We ran r²SCAN+rVV10 on CuPtPd5Co4Fe [Pm, No. 6] (remark: doubtful: it includes the strain energy of another functional's geometry) and found that its enthalpy of mixing ΔH_mix from the Pmm2 end members FeCo4Pt6Cu and FeCo4Pd6Cu is -7.099 meV atom⁻¹.

We ran PBEsol on a slab model of the (001) surface of PtFe2 (~11 Å thick, outermost Fe replaced by Cu) and found that its maximum local spin moment is 2.855 μ_B.

We ran r²SCAN on a neutral vacant Ni site (Va_Ni) in Heusler CuNi2Sb (32-atom supercell) and found that its average DOS within approximately ±0.4 eV of the Fermi level is 0.497 states/eV per atom.

We ran r²SCAN+SOC on neutral W on the Ti site (W_Ti) (site 3 of 4) in Al2WTi4C3 [R3m, No. 160] (pure-element reservoirs, 40-atom supercell) (remark: doubtful: it includes the strain energy of another functional's geometry) and found that its formation enthalpy is 1.05 eV.

When a sheet of 2H-VS2 [P63/mmc] (3 layers) is calculated with LDA, the average DOS within approximately ±0.2 eV of the Fermi level is 0.993 states/eV per atom and the maximum local spin moment is 0.001 μ_B.

We ran PBEsol on the (10-10) surface of UPdGa [P-62m] (11.7 Å film) and found that its average DOS within approximately ±0.2 eV of the Fermi level is 1.987 states/eV per atom, its DOS spin polarization near E_F is 68.67 % and its maximum local spin moment is 2.311 μ_B.

When Br on the Te site (Br_Te) (site 2 of 2) in MoWSe2Te2 [P-3m1, No. 164] (substituted fraction x = 1/16) is calculated with r²SCAN+D3(BJ), the lattice parameter a is 3.399 Å, the c-axis lattice parameter is 27.31 Å, the mean distance between the dopant and its 3 nearest neighbours is 2.608 Å and the volume change per atom is -0.292 %.

When a neutral Tl-on-Te antisite (8-fold site) in Tl5Te3 [I4/mcm] (32-atom cell, Tl-rich) is calculated with PET-OMat-S (machine-learned potential), the formation enthalpy is -0.08 eV.

We ran MS0 on a sheet of Re2SSe3 [P-1] (2 layers) and found that its calculated smallest valence-to-conduction band gap at the same k-point is 1.408 eV.

When Ti4As3 [I-43d, No. 220] is calculated with PBEsol+DMFT, the largest long-lived d-shell local moment in the paramagnetic state is 0.188 μ_B and the maximum equal-time d-shell moment is 1.655 μ_B.

We ran HSE06 on Pt5Ti3 [P4/mmm, No. 123] and found that its average DOS within approximately ±0.2 eV of the Fermi level is 0.320 states/eV per atom.

We ran LDA on an isolated sheet of Mn2CdBr6 [C2/m, No. 12] (thickness 1 layer) and found that its electron affinity is 4.40 eV.

When a (0001)-oriented surface of Pd3Pt3Mo [P63/m, No. 176] (11.2 Å thin film) is calculated with r²SCAN, the average DOS within approximately ±0.2 eV of the Fermi level is 0.783 states/eV per atom.

When FeNi3 [P4/nmm, No. 129] is calculated with PBEsol, the E_form is 0.00 eV atom⁻¹.

When Al11NaN12 [P1, No. 1] (middle dopant pair) is calculated with HSE06 (remark: doubtful: a hybrid seldom loses a moment, so this one has probably kept a false state from its start), the calculated largest eigenvalue gap in the neighborhood of the Fermi level is 3.430 eV, the calculated ε(lowest unoccupied) − ε(highest occupied) is 1.086 eV, the net spin magnetisation per cell is 0.000 μ_B and the maximum local spin moment is 0.531 μ_B.

We ran LAK on the neutral Zr self-interstitial (Zr_i) in Al2GaZr [P4/mmm, No. 123] (pure-element reservoirs, 32-atom supercell) (remark: doubtful: it includes the strain energy of another functional's geometry) and found that its formation enthalpy is 2.81 eV.

We ran WC on Al4GaPSb4 [Imm2, No. 44] and found that its hole effective mass (harmonic mean over directions) is 0.307 m_0.

When InNi3 [I4/mmm, No. 139] is calculated with PBEsol, the average volume per atom is 12.5 A^3/atom.

When a (10-10)-oriented surface of OsScGe [P-62m, No. 189] (6.0 Å thin film) is calculated with HSEsol (remark: doubtful: it includes the strain energy of another functional's geometry), the specific surface energy is 2.60 J/m².

We ran PBEsol on WNb3C4 [R-3m, No. 166] and found that its E_form is -0.44 eV atom⁻¹.

We ran r²SCAN on Sn on the Ni site (Sn_Ni) (4-fold site) in Ni5CuSe8 [F-43m, No. 216] (with 20% tin) and found that its lattice parameter a is 10.34 Å, its mean distance between the dopant and its 4 nearest neighbours is 2.580 Å and its volume change per atom is 11.03 %.

We ran vdW-DF2 on ordered MoP0.75As1.25 [Cm, No. 8] and found that its average DOS within approximately ±0.4 eV of the Fermi level is 0.365 states/eV per atom.

We ran PBEsol on Tl2ScLuSe4 [P2/m, No. 10] (remark: doubtful) and found that its electron effective mass m* is 0.74 m_0.

When Lu on the Pd site (Lu_Pd) in PdSe2 [Pa-3, No. 205] (substituted fraction x = 1/8) is calculated with r²SCAN, the lattice parameter a is 6.313 Å, the mean distance between the dopant and its 6 nearest neighbours is 2.811 Å and the volume change per atom is 3.742 %.

We ran r²SCAN on a (010)-oriented surface of AlGa2AsSe3 [Cm, No. 8] (5.8 Å thin film) (remark: doubtful: the cell's symmetry or starting geometry may have kept it from a lower structure) and found that its IP is 5.18 eV.

We ran r²SCAN+D3(BJ) on Se on the Te site (Se_Te) in V2Te [P4/nmm, No. 129] (substituted fraction x = 1/8) and found that its average DOS within approximately ±0.4 eV of the Fermi level is 0.771 states/eV per atom.

When a sheet of Hf5SSe9 [Cm] (2 layers) is calculated with vdW-DF, the calculated smallest valence-to-conduction band gap at the same k-point is 0.810 eV.

We ran r²SCAN+rVV10+SOC on Pb3La5S [P63/mcm, No. 193] and found that its average DOS within approximately ±0.4 eV of the Fermi level is 0.658 states/eV per atom.

When an isolated sheet of PbAt2 [R-3m, No. 166] (number of layers: 3) is calculated with LDA (VWN), the calculated smallest valence-to-conduction band gap at the same k-point is 1.627 eV.

When Mn on the Fe site (Mn_Fe) in Fe-langasite Fe3Sr3Si2SbO14 (substituted fraction x = 1/6) is calculated with r²SCAN+rVV10 (remark: not the ground state), the net spin magnetisation per cell is 29 μ_B and the maximum local spin moment is 3.920 μ_B.

We ran r²SCAN on a neutral Sn-on-Ni antisite in Y5Ni2Sn [Fmmm] (32-atom cell) and found that its average DOS within approximately ±0.4 eV of the Fermi level is 0.924 states/eV per atom.

When a (110)-oriented surface of Ga2NP [Pmc21, No. 26] (15.2 Å thin film) is calculated with v2-sregTM, the electron affinity is 4.21 eV.